DFT results

Crystal, System, Theory, Remark, Quadrupole coupling C_Q of ⁷¹Ga [MHz], Field-gradient asymmetry η
Ga-Zn-O in the amorphous phase (Ga:Zn at. ratio 5:1), "Ga atom (bonded to 4 O; 3.98 Å from the defect) at interstitial H (charge -1; as a hydroxyl; nearest metals Zn at 2.3 Å, Ga at 2.3 Å, Ga at 2.4 Å, Ga at 2.7 Å and Ga at 3.0 Å)", r2SCAN, such values missed their lab check; a learned potential made the glass; metals trap two of the electrons; includes a lasting rearrangement of the glass, -18.8, 0.85
Ga-Zn-O in the amorphous phase (Ga:Zn at. ratio 2:1), "Ga atom (bonded to 4 O; 3.59 Å from the defect) at an O vacancy with one H 2.8 Å away (charge -1; as H on metal; the missing O was bonded to 2 Ga and 1 Zn; the metals nearest to the vacant site are Ga at 1.5 Å, Ga at 1.5 Å, Zn at 2.6 Å, Ga at 3.5 Å and Zn at 3.5 Å)", r2SCAN, such values missed their lab check; a learned potential made the glass; metals trap two of the electrons, -30.0, 0.88
amorphous oxide with a metal composition of In:Ga:Zn = 1:4:1, "Ga atom (with a share of the trapped electrons; neighbours O at 1.92, 2.01, 2.04 and 2.11 Å; nearest metal Zn at 2.73 Å; 1.56 Å from the defect) at an O vacancy (charge 0; the missing O was bonded to 2 Ga and 1 Zn; nearest metals Ga at 1.6 Å, Zn at 1.7 Å, Ga at 2.2 Å, Ga at 2.6 Å and In at 3.3 Å)", LAK on r2SCAN geometries, such values missed their lab check; a learned potential made the glass, -17.5, 0.40
In-Ga-O in the amorphous phase (In:Ga at. ratio 1:5), "Ga atom (bonded to 5 O; 3.05 Å from the defect) at an O vacancy (charge +2; the missing O was bonded to 4 Ga; nearest metals Ga at 2.2 Å, Ga at 2.3 Å, Ga at 3.1 Å, Ga at 3.1 Å and Ga at 3.1 Å)", r2SCAN, "such values missed their lab check; a learned potential made the glass; includes a lasting rearrangement of the glass; the sign means little, as η is near 1", 21.7, 0.91